First-principles data

At the DFT-HSE06 level, Sn2SSe in R-3m (-3% biaxial strain in the (10-10) plane) shows a calculated Eg of 0.00 eV. At the HSEsol level, zinc-blende scandium mononitride in F4̄3m, no. 216 shows a calculated Eg^dir of 3.605 eV. In the lab, ScN (rock-salt, Fm-3m) shows a smallest direct gap of 2.1 eV. At the DFT (LDA) level, simple cubic elemental antimony (optimized from Pm-3m input geometry) shows an energy per atom referenced to the R3̄m structure of 0.00 meV/atom. At the DFT (LDA) level, orthorhombic SiGe₃O₈ in Immm, no. 71 ((001)-plane biaxial strain: -1%) shows a calculated Eg of 2.71 eV. According to PET-MAD-S 1.6 (machine-learned potential), monoclinic YSc₂GaN₄ in Cm, no. 8 (remark: without LO-TO splitting) has a highest optical phonon frequency at Γ of 674 cm⁻¹. According to WC, cubic Ca₂AuN in Fm3̄m, no. 225 (remark: doubtful: the gap is so narrow that the bands may be inverted) has an electron band mass of 0.15 m_e. At the DFT-r2SCAN level, tetragonal Ca₂TiRuO₆ in I4/m, no. 87 shows a formation energy per atom of -2.73 eV atom⁻¹. At the PET-MAD-S 1.6+D3(BJ) (machine-learned potential) level, SrZrO3 in R3m (on the lattice of SrTiO3) shows a lowest zone-centre optic mode frequency (negative when imaginary) of -112.6 cm⁻¹.